Task: estimate the r2SCAN result for Bi2CaMn2 [P2_1/m] (calculated at 300 K).
Answer: 100 × F_cubic/F_harmonic at classical thermal displacements 24, percentage contribution of four-phonon processes to the scattering of heat-carrying phonons 18 and percentage of lattice thermal conductivity from wave-like tunnelling 9

Task: estimate the r2SCAN result for As4SiSnZn2 [I-42m] (calculated at 300 K).
Answer: 100 × F_cubic/F_harmonic at classical thermal displacements 17, percentage contribution of four-phonon processes to the scattering of heat-carrying phonons 10 and percentage of lattice thermal conductivity from wave-like tunnelling 1

Q: What does r2SCAN give for AuO4P [C2/c] (calculated at 600 K)?
A: The 100 × F_cubic/F_harmonic at classical thermal displacements is 19, the percentage contribution of four-phonon processes to the scattering of heat-carrying phonons is 33 and the percentage of lattice thermal conductivity from wave-like tunnelling is 8.

Task: estimate the r2SCAN result for Na4O4Ti [P-1] (calculated at 600 K).
Answer: 100 × F_cubic/F_harmonic at classical thermal displacements 26, percentage contribution of four-phonon processes to the scattering of heat-carrying phonons 15 and percentage of lattice thermal conductivity from wave-like tunnelling 34